Calculated properties

Task: estimate the PBEsol result for a (11-20) slab of InAlPAs [R3m] (8.2 Å film).
Answer: ionization potential 5.34 eV